Computed values

[LAK ΔSCF on r²SCAN geometries] amorphous indium gallium oxide with an atomic In:Ga ratio of 3:1, nearest metal to an H on metal at an O vacancy holding one H (charge -1; with two electrons trapped on metals) (remark: not checked against measurements; a learned potential made the glass; most sites may ionize in a larger cell; some sites aren't minima in HSE06; some sites include a lasting rearrangement of the glass; most sites are probably less stable than at charge +1): scatter (1σ) of the core-level Ga 2p binding-energy shift (over 7 sites where that is Ga) = 0.16 eV
[r²SCAN ΔSCF] amorphous indium gallium oxide with an atomic In:Ga ratio of 2:1, metal with a share of the trapped electrons at interstitial H (charge -1; with two electrons trapped on metals) (remark: not checked against measurements; a learned potential made the glass; most sites may ionize in a larger cell; some sites aren't minima in HSE06; most sites include a lasting rearrangement of the glass; most sites are probably less stable than at charge +1): scatter (1σ) of the core-level Ga 2p binding-energy shift (over 10 sites where that is Ga) = 0.21 eV
[HSE06 ΔSCF on r²SCAN geometries] amorphous InGaZnO_x (In/Ga/Zn molar ratio 1/1/2), metal atom (of those within 4 Å) whose 1s level changes most at an O vacancy (charge +2) (remark: not checked against measurements; a learned potential made the glass; some sites aren't minima in HSE06; most sites include a lasting rearrangement of the glass): scatter (1σ) of the core-level Ga 2p binding-energy shift (over 6 sites where that is Ga) = 0.31 eV
[HSE06 ΔSCF on r²SCAN geometries] amorphous InGaZnO_x (In/Ga/Zn molar ratio 1/3/2), metal with a share of the trapped electrons at an O vacancy holding one H (charge -1; with two electrons trapped on metals) (remark: not checked against measurements; a learned potential made the glass; some sites may ionize in a larger cell; some sites aren't minima in HSE06; some sites include a lasting rearrangement of the glass; most sites are probably less stable than at charge +1): scatter (1σ) of the core-level Ga 2p binding-energy shift (over 22 sites where that is Ga) = 0.33 eV
[r²SCAN ΔSCF] amorphous gallium zinc oxide with an atomic Ga:Zn ratio of 5:1, nearest metal to an H on metal at an O vacancy holding two H (charge +2) (remark: not checked against measurements; a learned potential made the glass): scatter (1σ) of the core-level Ga 2p binding-energy shift (over 8 sites where that is Ga) = 0.24 eV